Calculated properties

clean p(2×2)-reconstructed Si0.5Ge0.5(100) surface with asymmetric dimers, F atom (bonded to Ge of the surface) of reacted SF6 (split into F3S (on Ge), F (on Ge) and 2 × F (on Si)), coverage 0.82 per nm²; r2SCAN+rVV10 (remark: one random arrangement of the alloy; other products may be lower); bond length F-Ge (to the surface): 1.75 Å; height above the adsorbate-free surface's top heavy atom: 1.2 Å